Simulation summary

When Rb3Cu2CoF9 [Cm] is calculated with r²SCAN+U, the m*_DOS (electrons) is 4.1 m_0, the effective conduction band density of states (300 K) is 2e+20 cm^-3, the energy separation to the next conduction band of the same spin is 0.48 eV, the spin splitting between the conduction band edges is 2.66 eV, the effective mass (holes) is 3.2 m_0 and the m_h* (DOS) is 2.9 m_0. We ran DFT (r2SCAN) on AlInCu₂S₄ [I4̄2m, #121] and found that its m*_DOS (electrons) is 0.21 m_0, its effective conduction band density of states (300 K) is 2.4e+18 cm^-3, its CB1–CB2 separation is 1.25 eV, its effective mass (holes) is 1.0 m_0, its m_h* (DOS) is 2.0 m_0 and its effective DOS N_v (T = 300 K) is 7e+19 cm^-3. When RaCs₆Br₈ [R3̄, #148] is calculated with r²SCAN+rVV10, the m*_DOS (electrons) is 0.39 m_0, the effective conduction band density of states (300 K) is 6.1e+18 cm^-3, the CB1–CB2 separation is 0.93 eV, the effective mass (holes) is 13 m_0, the m_h* (DOS) is 15 m_0 and the effective DOS N_v (T = 300 K) is 1.5e+21 cm^-3. When C14H20Se4 [P21/c] is calculated with r²SCAN+rVV10, the m*_DOS (electrons) is 4.0 m_0, the effective conduction band density of states (300 K) is 2e+20 cm^-3, the CB1–CB2 separation is 0.00 eV, the effective mass (holes) is 4.3 m_0, the m_h* (DOS) is 6.2 m_0 and the effective DOS N_v (T = 300 K) is 3.8e+20 cm^-3. When Co2FeF8 [Fmm2] is calculated with r²SCAN+U, the m*_DOS (electrons) is 7.1 m_0, the effective conduction band density of states (300 K) is 4.7e+20 cm^-3, the energy separation to the next conduction band of the same spin is 0.19 eV, the m_h* (DOS) is 36 m_0, the effective DOS N_v (T = 300 K) is 5.5e+21 cm^-3 and the separation of the two highest valence bands in the VBM spin channel is 0.00 eV. We ran r²SCAN+rVV10 on InRbICl [R3m, #160] and found that its m*_DOS (electrons) is 0.38 m_0, its effective conduction band density of states (300 K) is 5.8e+18 cm^-3, its CB1–CB2 separation is 1.84 eV, its effective mass (holes) is 1.7 m_0, its m_h* (DOS) is 4.9 m_0 and its effective DOS N_v (T = 300 K) is 2.7e+20 cm^-3. We ran r²SCAN+U on Ga2AlVO6 [C2/c] and found that its m*_DOS (electrons) is 14 m_0, its effective conduction band density of states (300 K) is 1.3e+21 cm^-3, its energy separation to the next conduction band of the same spin is 0.60 eV, its effective mass (holes) is 6.6 m_0, its m_h* (DOS) is 5.6 m_0 and its effective DOS N_v (T = 300 K) is 3.4e+20 cm^-3. When Fr₂O₂F₆ [P1, #1] is calculated with DFT (r2SCAN), the m*_DOS (electrons) is 9.8 m_0, the effective conduction band density of states (300 K) is 7.7e+20 cm^-3, the CB1–CB2 separation is 0.13 eV, the effective mass (holes) is 2.3 m_0, the m_h* (DOS) is 9.6 m_0 and the effective DOS N_v (T = 300 K) is 7.5e+20 cm^-3. We ran DFT (r2SCAN) on PaK₃Ge₂O₈ [P3̄m1, #164] and found that its m*_DOS (electrons) is 33 m_0, its effective conduction band density of states (300 K) is 4.7e+21 cm^-3, its CB1–CB2 separation is 0.49 eV, its effective mass (holes) is 15 m_0, its m_h* (DOS) is 21 m_0 and its effective DOS N_v (T = 300 K) is 2.4e+21 cm^-3. When FeRb₃F₆ [Fm3̄m, #225] is calculated with r²SCAN+U, the m*_DOS (electrons) is 46 m_0, the effective conduction band density of states (300 K) is 7.7e+21 cm^-3, the energy separation to the next conduction band of the same spin is 0.00 eV, the m_h* (DOS) is 42 m_0, the effective DOS N_v (T = 300 K) is 6.8e+21 cm^-3 and the separation of the two highest valence bands in the VBM spin channel is 0.00 eV. We ran r²SCAN+U on VInF₆ [Fm3̄m, #225] and found that its m*_DOS (electrons) is 14 m_0, its effective conduction band density of states (300 K) is 1.3e+21 cm^-3, its energy separation to the next conduction band of the same spin is 0.70 eV, its spin splitting between the conduction band edges is 1.25 eV, its effective mass (holes) is 13 m_0 and its m_h* (DOS) is 11 m_0. When Fe₈Ba₈O₂₁ [P1, #1] is calculated with r²SCAN+U, the m*_DOS (electrons) is 4.3 m_0, the effective conduction band density of states (300 K) is 2.3e+20 cm^-3, the energy separation to the next conduction band of the same spin is 1.16 eV, the spin splitting between the conduction band edges is 0.04 eV, the effective mass (holes) is 1.6 m_0 and the m_h* (DOS) is 1.3 m_0. We ran DFT (r2SCAN) on CsCaCO₃F [P6̄2m, #189] and found that its m*_DOS (electrons) is 0.57 m_0, its effective conduction band density of states (300 K) is 1.1e+19 cm^-3, its CB1–CB2 separation is 0.45 eV, its effective mass (holes) is 7.0 m_0, its m_h* (DOS) is 6.1 m_0 and its effective DOS N_v (T = 300 K) is 3.8e+20 cm^-3. We ran r²SCAN+rVV10 on BaLi₂Br₄ [I4̄2d, #122] and found that its m*_DOS (electrons) is 0.38 m_0, its effective conduction band density of states (300 K) is 5.8e+18 cm^-3, its CB1–CB2 separation is 0.48 eV, its effective mass (holes) is 3.6 m_0, its m_h* (DOS) is 3.8 m_0 and its effective DOS N_v (T = 300 K) is 1.8e+20 cm^-3. We ran r²SCAN+rVV10 on C₇H₁₆N₈O₄S₂ [C2, #5] and found that its m*_DOS (electrons) is 6.3 m_0, its effective conduction band density of states (300 K) is 4e+20 cm^-3, its CB1–CB2 separation is 0.10 eV, its effective mass (holes) is 8.5 m_0, its m_h* (DOS) is 7.4 m_0 and its effective DOS N_v (T = 300 K) is 5.1e+20 cm^-3. When Rb₂SiS₃ [C2/m, #12] is calculated with r²SCAN+rVV10, the m*_DOS (electrons) is 1.2 m_0, the effective conduction band density of states (300 K) is 3.1e+19 cm^-3, the CB1–CB2 separation is 0.75 eV, the effective mass (holes) is 4.5 m_0, the m_h* (DOS) is 4.0 m_0 and the effective DOS N_v (T = 300 K) is 2e+20 cm^-3. When PaBa₂KSe₅ [Immm, #71] is calculated with r²SCAN+rVV10, the m*_DOS (electrons) is 9.0 m_0, the effective conduction band density of states (300 K) is 6.7e+20 cm^-3, the CB1–CB2 separation is 0.00 eV, the effective mass (holes) is 1.1 m_0, the m_h* (DOS) is 2.6 m_0 and the effective DOS N_v (T = 300 K) is 1.1e+20 cm^-3. When PaAc₂Cs₂Se₆ [C2/m, #12] is calculated with r²SCAN+rVV10, the m*_DOS (electrons) is 5.0 m_0, the effective conduction band density of states (300 K) is 2.8e+20 cm^-3, the energy separation to the next conduction band of the same spin is 0.00 eV, the spin splitting between the conduction band edges is 0.14 eV, the m_h* (DOS) is 13 m_0 and the effective DOS N_v (T = 300 K) is 1.2e+21 cm^-3. When IrAgLa₂O₆ [R3̄, #148] is calculated with DFT (r2SCAN), the m*_DOS (electrons) is 2.6 m_0, the effective conduction band density of states (300 K) is 1e+20 cm^-3, the energy separation to the next conduction band of the same spin is 0.27 eV, the effective mass (holes) is 7.5 m_0, the m_h* (DOS) is 7.2 m_0 and the effective DOS N_v (T = 300 K) is 4.8e+20 cm^-3. We ran r²SCAN+U+rVV10 on InMnCs₂Cl₆ [R3̄m, #166] and found that its m*_DOS (electrons) is 0.42 m_0, its effective conduction band density of states (300 K) is 6.8e+18 cm^-3, its energy separation to the next conduction band of the same spin is 0.12 eV, its effective mass (holes) is 1.1 m_0, its m_h* (DOS) is 1.8 m_0 and its effective DOS N_v (T = 300 K) is 6e+19 cm^-3. We ran DFT (r2SCAN) on LiCuVO4 [Imma] and found that its m*_DOS (electrons) is 14 m_0, its effective conduction band density of states (300 K) is 1.4e+21 cm^-3, its energy separation to the next conduction band of the same spin is 0.01 eV, its effective mass (holes) is 3.2 m_0, its m_h* (DOS) is 2.9 m_0 and its effective DOS N_v (T = 300 K) is 1.2e+20 cm^-3. We ran r²SCAN+rVV10 on C28H38Br2Cu2N2P2PtS2 [P-1] and found that its m*_DOS (electrons) is 3.4 m_0, its effective conduction band density of states (300 K) is 1.6e+20 cm^-3, its CB1–CB2 separation is 0.43 eV, its effective mass (holes) is 3.7 m_0, its m_h* (DOS) is 5.3 m_0 and its effective DOS N_v (T = 300 K) is 3e+20 cm^-3. When BaSrMnTe3 [Pnma] is calculated with r²SCAN+rVV10, the m*_DOS (electrons) is 0.60 m_0, the effective conduction band density of states (300 K) is 1.2e+19 cm^-3, the energy separation to the next conduction band of the same spin is 0.07 eV, the effective mass (holes) is 2.3 m_0, the m_h* (DOS) is 2.1 m_0 and the effective DOS N_v (T = 300 K) is 7.5e+19 cm^-3. We ran r²SCAN+U on SrFeTiP₃O₁₂ [R3c, #161] and found that its m*_DOS (electrons) is 31 m_0, its effective conduction band density of states (300 K) is 4.4e+21 cm^-3, its energy separation to the next conduction band of the same spin is 0.03 eV, its effective mass (holes) is 2.5 m_0, its m_h* (DOS) is 2.7 m_0 and its effective DOS N_v (T = 300 K) is 1.1e+20 cm^-3.